compound	symmetry	functional	remark	mixing enthalpy with respect to F-43m InP and F-43m InBi [meV atom⁻¹]
In4BiP3	P-43m	DFT-LDA	-	66.02
In8Bi7P	F-43m	HSE06 hybrid DFT	doubtful: it includes the strain energy of another functional's geometry	36.95
In2BiP	P-4m2	PET-OMat-S (machine-learned potential)	-	67.13